DFT results

r2SCAN+D3(BJ) run on monoclinic SnZr3SeTe7 [Pm] finished: average distance from the Sn site to its 6 nearest neighbors = 2.927 angstrom
rVV10 run on monoclinic SnPdTe3S [Cm] finished: average distance from the Sn site to its 6 nearest neighbors = 3.037 angstrom
DFT-r2SCAN run on monoclinic Sn4SSe2Te [C2/m] finished: average distance from the Sn site to its 6 nearest neighbors = 3.032 angstrom
r2SCAN+D3(BJ) run on monoclinic Hf3SnSe6Te2 [P2/m] finished: average distance from the Sn site to its 6 nearest neighbors = 2.843 angstrom